First-principles data

PBEsol predicts that PdPtS2 [I4122, no. 98] has a shear modulus (Hill average) of 26.44 GPa, a Young's modulus (Hill average) of 74.30 GPa, a highest zone-centre vibration of the computed cell of 448.1 cm⁻¹, an energy of mixing from PtS and PdS in the P42/mmc structure of -0.811 meV/atom and a Poisson's ratio (Hill average) of 0.405.